Computed values

At the rev-vdW-DF2 level, GeSbTe (R-3m, #166) shows a density of 5.90 g/cm³, an energy above competing phases of 39 meV/atom and a states at Fermi level of 0.12 per eV per atom.

According to r²SCAN+rVV10, LiCaBi2I (P4/nmm, #129) has a density of 6.78 g/cm³, an energy above competing phases of 59 meV/atom, a cohesive energy of 2.96 eV/atom and a states at Fermi level of 0.28 per eV per atom.

According to r2SCAN meta-GGA, LiSr2MgRh (P21/m) has a density of 3.36 g/cm³, a cohesive energy of 2.65 eV/atom and a states at Fermi level of 0.62 per eV per atom.

According to r2SCAN meta-GGA, ScIr2In (Fm-3m, #225) has a density of 13.68 g/cm³, an energy above competing phases of -20 meV/atom, a cohesive energy of 5.90 eV/atom and a states at Fermi level of 0.11 per eV per atom.